First-principles data

1. rhombohedral Ga2O3(0001) with a trigonal PtSe2(0001) overlayer: r2SCAN+rVV10 with HSE06 band edges (remark: this method failed a lab check: a barrier's change between two metals on one substrate) n-SBH 2.39 eV, p-SBH 2.24 eV
2. crystalline AgTi on amorphous Al2O3 with 4.5 O/nm² between them: r²SCAN (remark: a learned potential made the glass) workfunction of the detached gate metal 4.333 eV, work of separation with slabs frozen at the interface geometry 3.265 J m-2